InGaZnO₄ quenched into the amorphous state at 270 K ps⁻¹, O atom (bonded to 2 Ga and 1 Zn at 1.84 to 1.95 Å), pristine, quenched model 1 by r2SCAN (remark: such values missed their lab check; a learned potential made the glass) => ¹⁷O C_Q 4.19 MHz, electric-field-gradient (EFG) asymmetry η 0.77